Computed values

- CF3 adsorbed on amorphous SiO2 with 4.1 OH per nm², coverage 0.69 per nm², intact: HSE06-D3//r2SCAN+rVV10 (remark: the same calculation in r2SCAN+rVV10 missed its lab check; one small patch, and a learned potential made the glass; the surface is metastable, as it has a lower form; at best metastable, as a reacted form is lower in r2SCAN+rVV10) energy of adsorption, negative when adsorption is favorable -0.28 eV
- benzotriazole adsorbed on Si(100)-(2×1), with one Cl on each dimer atom, intact molecule, surface coverage 0.85 nm^-2: RPBE-D3//r2SCAN+rVV10 (remark: not checked against measurements) energy of adsorption, negative when adsorption is favorable -0.39 eV
- adsorption structure of WOCl4 on bare, non-hydroxylated α-Al2O3(0001), intact molecule, surface coverage 0.73 nm^-2: ωB97M-V//r2SCAN+rVV10 (remark: not checked against measurements; partly dissociated, with a bond stretched by over 18%; at best metastable, as a reacted form is lower in r2SCAN+rVV10; a bond of the surface opens) energy of adsorption, negative when adsorption is favorable -2.93 eV
- N2H4 on O-precovered Mo(110) (half monolayer, threefold hollows, 2×1 periodicity), intact molecule, surface coverage 0.89 nm^-2: RPBE (remark: not checked against measurements) energy of adsorption, negative when adsorption is favorable -0.64 eV